{"compound": "α-cristobalite SiO₂(101) surface with 4.9 single silanol groups per nm²", "system": "band of the symmetric Ga-O stretch of OH bonded to Ga (mixed with the Ga-O stretch of O bonded to Ga and Si; one mode per cell) at the reacting site before the step Ga-O-H* + HfCl4 → Ga-O-HfCl3* + HCl (earlier: GaMe3 binds at O-H and loses Me as CH4, then H2O replaces the grafted group's Me with OH, releasing CH4 (twice)), supercell cross-section 1.6 nm²", "method": "r2SCAN+rVV10", "remark": "such values missed their lab check in r2SCAN+rVV10; less sure, as it couples to atoms that were held", "harmonic frequency ω [1/cm]": 593}